We ran PET-OMat-S (machine-learned potential) on Ga3In3N4As2 (Cm) and found that its heat of formation is -0.08 eV/atom.
We ran DFT (PBE) on ordered ZnS0.5Se0.5 (Ima2) and found that its heat of formation is -0.78 eV/atom.
We ran vdW-DF-cx on WMoSe2Te2 (P3m1) (remark: doubtful: it includes the strain energy of another functional's geometry) and found that its heat of formation is -0.31 eV/atom.
We ran revTPSS on Cs2ZrPCl (P-6m2) (remark: doubtful: it includes the strain energy of another functional's geometry) and found that its heat of formation is -0.77 eV/atom.
We ran PET-OMat-S (machine-learned potential) on B2 AgCl and found that its heat of formation is -0.43 eV/atom. In the lab, AgCl (cubic, Fm-3m) shows a formation enthalpy of -127 kJ/mol (298 K).
When Li2NbBiO6 (R3) is calculated with r2SCAN meta-GGA (remark: doubtful: it includes the strain energy of another functional's geometry), the heat of formation is -1.96 eV/atom.
When Sn5HfCr4O15 (Cm) is calculated with PBE+U, the heat of formation is -2.05 eV/atom.
When Ge2VSbTe5 (P3m1) is calculated with DFT-LDA (remark: doubtful: it includes the strain energy of another functional's geometry), the heat of formation is -0.06 eV/atom.
When TaNbP2 (C2) is calculated with r2SCAN meta-GGA (remark: doubtful: it includes the strain energy of another functional's geometry), the heat of formation is -1.07 eV/atom.
When LiCaPb2 (F-43m) is calculated with DFT-LDA (remark: doubtful: it includes the strain energy of another functional's geometry), the heat of formation is -0.31 eV/atom.
When Nb2PbS (Imm2) is calculated with SevenNet-0 (machine-learned potential), the heat of formation is -0.30 eV/atom.
When ZrTi2VO8 (Cmm2) is calculated with DFT (PBE), the heat of formation is -2.92 eV/atom.
When Al3P2Sb (P3m1) is calculated with r2SCAN meta-GGA (remark: doubtful: it includes the strain energy of another functional's geometry), the heat of formation is -0.50 eV/atom.
We ran PBE+U on MgCoCr4O8 (F-43m) and found that its heat of formation is -2.38 eV/atom.
We ran DFT (PBE) on Sm6Co2Al (Immm) and found that its heat of formation is -0.18 eV/atom.
When TiCo6Si6 (P6/mmm) is calculated with DFT (PBE) (remark: doubtful: it includes the strain energy of another functional's geometry), the heat of formation is -0.53 eV/atom.
We ran revPBE on cubic BaZrO3 (remark: doubtful: it includes the strain energy of another functional's geometry) and found that its heat of formation is -3.10 eV/atom. When it is measured, the formation enthalpy is -1779.4 kJ/mol.
When Cu4GeSiO8 (I-4) is calculated with MACE-MPA-0 (machine-learned potential), the heat of formation is -1.27 eV/atom.
When AlYO3 (P3m1) is calculated with PBE+D3(BJ), the heat of formation is -3.09 eV/atom. Experiment gives AlYO3 (perovskite, Pnma) a formation enthalpy of -1813.4 kJ/mol (298 K).
We ran SevenNet-0 (machine-learned potential) on Co2NiGe6 (P-3m1) and found that its heat of formation is -0.20 eV/atom.
When Mn2AuZn (P4/mmm) is calculated with DFT (PBEsol), the heat of formation is 0.10 eV/atom.
We ran MACE-MPA-0 (machine-learned potential) on EuSiSb2 (P3m1) and found that its heat of formation is -0.07 eV/atom.
When PbSe (I4/mmm) is calculated with rev-vdW-DF2, the heat of formation is -0.57 eV/atom. In the lab, PbSe (Fm-3m) shows a formation enthalpy of -102.9 kJ/mol (298 K).
When LaScAl2O6 (Imm2) is calculated with r²SCAN+rVV10 (remark: doubtful: it includes the strain energy of another functional's geometry), the heat of formation is -3.64 eV/atom.